Calculated properties

Q: What does Stillinger-Weber (force field) give for CdHg2Zn2S5 (cadmium mercury zinc sulfide) in Imm2, #44?
A: The volume is 22.9 Å³ per atom.